HSE predicts that an O vacancy with added H near the interface of amorphous Al2O3 on bixbyite In2O3(001) (7.3 Å into the bixbyite In2O3 from interface 1) (remark: one site in one model; the passivant doesn't stay bonded at the defect; not checked against measurements) has an energy released on binding a free H atom, with the defect in charge state +2 both before and after of 1.82 eV.
r²SCAN gives oxygen-vacancy–hydrogen complex near the interface of an amorphous SiO2 film on amorphous InGaZnO4 (within non-crystalline SiO2, 0.3 Å from interface no. 1) (remark: one site in one model; not checked against measurements) an energy released on binding a free H atom, with the defect in charge state +1 both before and after of 3.86 eV.
HISS predicts that Cu replacing Ga, plus added H, near the interface of an amorphous Al2O3 layer on amorphous InGaZnO4 (within non-crystalline InGaZnO4, 1.9 Å from interface no. 1) (remark: one site in one model; an unsure charge correction; not checked against measurements) has an energy released on binding a free H atom, with the defect in charge state -1 both before and after of 3.27 eV and a H binding energy with EF at the conduction band edge of a-InGaZnO4 (free-atom reference, positive = bound) of 3.27 eV.
HISS predicts that a complex of added hydrogen and a trivalent silicon center (back-bonded to three C) near the interface in SiO2-covered polar-face 4H-SiC (distance from interface 1 0.8 Å, within 4H-SiC, (0001) Si-face in contact with SiO2) (remark: one site in one model; a lower structure may be missing; the same calculation in HSE06 missed its lab check) has an energy released on binding a free H atom, with the defect in charge state 0 both before and after of 3.71 eV, an energy required to remove the bound H as a free atom when the Fermi level lies at the 4H-SiC valence band maximum (VBM) of 1.71 eV, a H removal energy referenced to the free atom at EF = (Ec + Ev)/2 of 4H-SiC (positive if bound) of 3.55 eV and a hydrogen binding energy referenced to the isolated atom in the n-type limit (Fermi energy at the CBM of 4H-SiC, positive if favorable) of 3.57 eV.
HISS gives Ge replacing Ga, plus added H, near the interface of an amorphous HfO2 layer on amorphous InGa3Zn2O8 (within non-crystalline InGa3Zn2O8, 3.3 Å from interface no. 1) (remark: one site in one model; includes a wider rearrangement of the stack; not checked against measurements) an energy required to remove the H atom to a free atom, with the Fermi level at the VBM of amorphous InGa3Zn2O8 of 6.24 eV, a binding energy of H relative to a free H atom (positive if bound), Fermi level at midgap of amorphous InGa3Zn2O8 of 4.33 eV and a H binding energy with EF at the conduction band edge of a-InGa3Zn2O8 (free-atom reference, positive = bound) of 2.43 eV.
HISS gives a Si dangling bond (backed by three Si, a centre of the Pb family) with added H near the interface of SiO2/Si0.75Ge0.25(110) interface with the Si0.75Ge0.25 strained to Si (1.0 Å from interface 1 on the Si0.75Ge0.25 side) (remark: one site in one model; a lower structure may be missing; the same calculation in HSE06 missed its lab check) an energy released on binding a free H atom, with the defect in charge state 0 both before and after of 3.49 eV, a binding energy of H in the p-type limit (EF at the Si0.75Ge0.25 VBM, free-atom reference, positive if bound) of 3.49 eV, a BE w.r.t. free H atom (positive = bound, midgap EF in Si0.75Ge0.25) of 3.49 eV and a H binding energy Eb (free-atom reference, positive if bound, EF at the Si0.75Ge0.25 CBM) of 3.30 eV.
HISS gives an O dangling bond (backed by one Si) with added H near the interface of SiO2 on Si(111) (within non-crystalline SiO2, 4.2 Å from interface no. 1) (remark: one site in one model; the defect moves or rebonds away from this site; a lower structure may be missing; the same calculation in HSE06 missed its lab check) a H binding energy with respect to the isolated atom, Fermi energy at the valence-band edge of Si (positive if binding is favourable) of 2.38 eV, an E_bind (isolated H atom reference, EF = EV + Eg/2 of Si, > 0 if bound) of 3.08 eV and an energy required to remove H as a free atom with EF at the bottom of the Si conduction band of 3.78 eV.
HSE predicts that a V_Ga–H complex near the a-Al2O3/a-InGa3Zn2O8 interface (within non-crystalline InGa3Zn2O8, 2.2 Å from interface no. 1) (remark: one site in one model; not checked against measurements) has an energy released on binding a free H atom, with the defect in charge state +2 both before and after of 5.12 eV and an energy required to remove the H atom to a free atom, with the Fermi level at the VBM of amorphous InGa3Zn2O8 of 5.12 eV.
r²SCAN predicts that Mg replacing In, plus added H, near the interface of an amorphous HfO2 layer on amorphous In2O3 (within non-crystalline In2O3, 3.0 Å from interface no. 1) (remark: one site in one model; includes a wider rearrangement of the stack; its depth differs with its charge; not checked against measurements) has an energy required to remove the H atom to a free atom, with the Fermi level at the VBM of amorphous In2O3 of 5.13 eV.
r²SCAN predicts that oxygen-vacancy–hydrogen complex near the interface of an amorphous Al2O3 film on amorphous InGaZn4O7 (within non-crystalline InGaZn4O7, 0.2 Å from interface no. 2) (remark: one site in one model; the passivant doesn't stay bonded at the defect; includes a wider rearrangement of the stack; not checked against measurements) has an energy released on binding a free H atom, with the defect in charge state +1 both before and after of 3.18 eV.
HISS predicts that oxygen-vacancy–hydrogen complex near the interface of an amorphous Al2O3 film on amorphous In3GaZn2O8 (within non-crystalline Al2O3, 0.4 Å from interface no. 2) (remark: one site in one model; a nearby site is lower; a lower state of another sort isn't counted; includes a wider rearrangement of the stack; a lower structure may be missing; the passivant doesn't stay bonded at the defect; its depth differs with its charge; not checked against measurements) has an energy required to remove the H atom to a free atom, with the Fermi level at the VBM of amorphous In3GaZn2O8 of 5.02 eV and a binding energy of H relative to a free H atom (positive if bound), Fermi level at midgap of amorphous In3GaZn2O8 of 3.43 eV.